Calculations on MgTi2Ni3 (P4/mmm) with r2SCAN yield a L* of 71, a CIELAB a* of 0.00, a yellowness (b*) of -6 and a C* value in CIELAB color space of 6.

Calculations on K6AgSn2 (R-3m) with r2SCAN yield a net magnetization of 0.029 T and a P(EF) of -14 %.